* Cu3GeS4 (space group I-42m, #121), constrained to the Ag3GeS4 lattice: PBEsol average DOS within approximately ±0.2 eV of the Fermi level 0.741 states/eV per atom
* CdSnTe2 (space group R-3m), on the lattice of MgSnTe2: PBEsol average DOS within approximately ±0.2 eV of the Fermi level 0.283 states/eV per atom, ⟨vF⟩ 6.568 10⁵ m/s, direction-averaged Drude plasma frequency 3.497 eV, in-plane Drude plasma frequency 3.450 eV, free-carrier plasma energy in the c direction 3.590 eV, direction-averaged ρλ 27.54 10⁻¹⁶ Ω m²
* ZrZnGa2 (space group P4/mmm, #123): AM05 average DOS within approximately ±0.2 eV of the Fermi level 0.254 states/eV per atom, ⟨vF⟩ 8.584 10⁵ m/s
* SrAlZn2Si2 (space group P-3m1, #164), constrained to the SrMgZn2Si2 lattice: optB86b-vdW average DOS within approximately ±0.2 eV of the Fermi level 0.274 states/eV per atom
* BaInGa3 (space group I-4m2, #119): r2SCAN-L average DOS within approximately ±0.2 eV of the Fermi level 0.243 states/eV per atom
* A15 Cr3Si, under biaxial strain of -2% in the (111) plane: OFR2 average DOS within approximately ±0.2 eV of the Fermi level 0.650 states/eV per atom, strain energy Es 15.40 meV/atom, direction-averaged in-plane stress σip (positive for tension) -11.54 GPa
* NbVAl (space group Imma, #74): r2SCAN+rVV10 average DOS within approximately ±0.2 eV of the Fermi level 0.834 states/eV per atom
* TiMnCoSn (space group F-43m, #216), under biaxial strain of +1.5% in the (001) plane: r2SCAN-L average DOS within approximately ±0.2 eV of the Fermi level 0.173 states/eV per atom, ⟨vF⟩ 1.391 10⁵ m/s, strain energy Es 6.622 meV/atom, direction-averaged in-plane stress σip (positive for tension) 5.048 GPa